DFT results

compound & symmetry & case & method & result \\
\hline
GaRu2Mn & R-3m & biaxial ε∥ = +1.5%, (10-10) plane & DFT (PBEsol) & near-Fermi-level density of states (DOS, window half-width ≈ 0.4 eV) 0.497 states/eV per atom; largest on-site spin moment 2.571 Bohr magnetons; energy relative to the unstrained structure 8.550 meV/atom; average in-plane stress (σxx + σyy)/2 (tensile > 0) 6.845 GPa \\
Cu3SnO4 & Pc & - & r2SCAN meta-GGA & near-Fermi-level density of states (DOS, window half-width ≈ 0.4 eV) 0.361 states/eV per atom; electron spin polarization in an energy window around EF -66.32 %; largest on-site spin moment 0.378 Bohr magnetons \\
C14H8CuAs6O2 & P-1 & P = 3 GPa & PBEsol+D3(BJ) & near-Fermi-level density of states (DOS, window half-width ≈ 0.4 eV) 0.097 states/eV per atom \\
RuIr5Ta2Ge4 & I4/mmm & +2.4% equibiaxial strain in (001), other strain components zero & HSE06 hybrid DFT & near-Fermi-level density of states (DOS, window half-width ≈ 0.4 eV) 0.343 states/eV per atom; energy relative to the unstrained structure 31.02 meV/atom; average in-plane stress (σxx + σyy)/2 (tensile > 0) 13.27 GPa \\
In2Sn2Te5 & P-3m1 & ordering with P-3m1 symmetry, 0% of pairs unlike & r2SCAN+rVV10 & near-Fermi-level density of states (DOS, window half-width ≈ 0.4 eV) 0.354 states/eV per atom; energy relative to the P-3m1 ordering with 29% unlike pairs -3.937 meV/atom \\
Al2Cu6CoRu3 & Cm & - & HSE06 hybrid DFT & near-Fermi-level density of states (DOS, window half-width ≈ 0.4 eV) 0.333 states/eV per atom; electron spin polarization in an energy window around EF -14.71 %; largest on-site spin moment 2.256 Bohr magnetons \\
Zr4Ir4Si3Ge & Pm & -4.5% uniaxial strain along [100] & r2SCAN+SOC & near-Fermi-level density of states (DOS, window half-width ≈ 0.4 eV) 0.521 states/eV per atom \\
ReWZr2S8 & Pmm2 & applied [100]–[001] shear of +3% & DFT-LDA & near-Fermi-level density of states (DOS, window half-width ≈ 0.4 eV) 0.426 states/eV per atom \\